SiI4 adsorbed on Si-terminated ZrSi2(021) (axes c < a < b); rev-vdW-DF2 (remark: some starts fell apart, so it may be short-lived); closest I(ads)–Zr(surf) contact: 3.09 Å; shortest adsorbate-surface Si-Si bond length: 2.51 Å; max. I-Si bond length (adsorbate): 2.67 Å